DFT results

Q: What does r2SCAN meta-GGA give for Y2Ag3Au2 (Cmmm, #65)?
A: The imaginary part of the dielectric constant due to interband transitions at 3 eV is 9.2 and the imaginary part of the dielectric constant due to interband transitions at 5 eV is 6.3.